RPBE run on ordered Mg0.2Zn0.8Te (R3m) finished: hole effective mass (harmonic mean over directions) = 0.250 m_0
PBE+D3(BJ) run on SnPtS4 (P2/m), two-dimensional crystal, 1 ML finished: hole effective mass (harmonic mean over directions) = 0.476 m_0
RPBE run on Sc3InAlN5 (I4mm) finished: hole effective mass (harmonic mean over directions) = 0.348 m_0
PBE+D3(BJ) run on BiSbSeTe2 (P2/m), two-dimensional crystal, 1 ML finished: hole effective mass (harmonic mean over directions) = 0.250 m_0